Relaxed structures from a DFT study of Ag on Ti's site in SrTiO3 (I4/mcm)

They can include metastable forms, forms that only their symmetry keeps from distorting, and reference structures, such as a clean host or a free molecule. Many lattices were held, and may come from another functional. Learned potentials proposed many of the starting structures, and made any amorphous part.

A supercell with the defect (1 Ag, 78 O, 26 Sr and 25 Ti atoms, charge -3), relaxed in r2SCAN:
130
Lattice="11.0356 -5.5178 0 8.2767 8.2767 3.913 -2.7588 2.759 11.7386" pbc="T T T"
Sr 11.039 -2.782 1.917
O 8.34 -2.665 1.965
O 10.955 -0.05 1.955
Sr 2.769 -0.045 1.988
O 5.393 -0.032 1.97
Sr 8.274 -0.015 1.974
Sr 5.553 2.746 1.957
O 2.949 2.971 1.99
O 17.564 1.434 3.668
O 1.283 1.46 3.755
O 6.778 1.469 3.84
O 12.264 1.51 3.781
Ti 8.273 -2.777 3.926
O 6.955 -1.281 3.887
O 12.489 -1.285 3.906
Ti 5.525 0.019 3.903
Ti 11.026 0.005 3.916
O 9.499 1.212 3.935
O 4.004 1.27 3.932
Ti 13.786 2.736 3.92
Ti 2.789 2.785 3.876
Ti 8.323 2.775 3.909
O 7.011 4.228 3.919
O 12.585 4.229 3.901
Ti 5.506 5.52 3.907
Ti 11.053 5.522 3.899
O 9.558 -4.21 4.019
O 4.215 -1.47 4.025
O 9.743 -1.473 4.021
O 14.957 1.19 3.955
O 9.835 3.887 4.012
O 15.311 4 4.006
O 9.548 6.472 3.994
O 4.21 3.991 4.158
O 8.111 -2.8 5.823
Sr 11.037 -2.762 5.843
Sr 8.233 -0.002 5.84
O 11.179 0.131 5.85
Sr 2.773 0.002 5.867
Sr 13.792 -0.014 5.883
O 5.566 0.08 5.867
O 2.597 2.665 5.891
O 8.2 2.705 5.884
O 13.707 2.682 5.876
Sr 16.554 2.74 5.862
Sr 5.546 2.753 5.886
Sr 11.066 2.751 5.896
Sr 8.278 5.519 5.896
O 11.177 5.515 5.908
Sr 13.804 5.519 5.873
O 5.635 5.612 5.91
O 8 8.05 6.092
O 9.611 -1.259 7.532
O 4.048 4.209 7.722
O 15.095 4.215 7.671
Ti 8.267 -2.778 7.819
O 6.792 -1.426 7.818
Ti 5.501 -0.006 7.826
Ti 11.005 -0.027 7.803
O 4.198 1.481 7.783
O 9.731 1.47 7.82
O 15.252 1.452 7.827
Ti 2.761 2.762 7.792
Ti 8.276 2.759 7.822
Ti 13.791 2.752 7.849
O 1.294 4.078 7.849
O 9.582 4.21 7.755
Ti 5.545 5.544 7.834
Ti 11.052 5.522 7.821
O 9.753 6.952 7.843
Ti 8.288 8.292 7.83
O 6.964 1.32 7.916
O 12.349 4.049 7.887
O 6.814 4.059 7.852
O 1.447 1.316 8.001
O 12.495 1.322 7.956
O 6.936 6.788 8.123
O 8.557 -2.508 9.557
Sr 5.487 2.765 9.75
O 10.902 -0.093 9.762
Sr 2.751 -0.005 9.779
O 5.372 0.012 9.76
Sr 8.268 0.001 9.754
Sr 0.002 2.772 9.773
O 2.842 2.843 9.797
O 8.345 2.829 9.785
Sr 11.005 2.764 9.761
O 13.947 2.866 9.782
O 5.374 5.402 9.82
O 10.979 5.449 9.801
Sr 2.76 5.526 9.761
Sr 8.314 5.515 9.805
Sr 13.781 5.515 9.78
Sr 5.514 8.277 9.803
O 8.436 8.328 9.838
O 12.329 1.546 11.525
O 6.8 7.005 11.649
O 12.327 7.001 11.648
O 6.991 9.737 11.642
O 7 -0.957 11.675
Ti 5.5 -0.005 11.748
Ti 11.047 -0.006 11.725
O 9.538 1.31 11.748
O 1.233 1.53 11.658
O 6.713 1.637 11.653
Ti 8.232 2.742 11.736
Ag -2.749 2.753 11.725
Ti 2.764 2.778 11.723
O 1.576 4.336 11.706
O 7.041 4.315 11.736
O 12.542 4.261 11.739
Ti 5.526 5.509 11.726
Ti 11.027 5.499 11.742
Ti 8.281 8.29 11.724
O 3.963 1.3 11.775
Ti 13.767 2.736 11.759
O 9.762 4.065 11.831
O 4.054 6.815 11.762
O 9.589 6.811 11.775
O 4.274 4.024 11.889
O 15.264 4.068 11.915
O -1.052 4.129 12.054
O 13.611 2.566 13.683
Sr 11.002 2.774 13.685
Sr 8.279 5.532 13.677
O 5.588 5.583 13.715
O 11.148 5.564 13.698
Sr 13.782 5.564 13.666
O 8.207 8.19 13.7
Sr 5.519 8.292 13.729
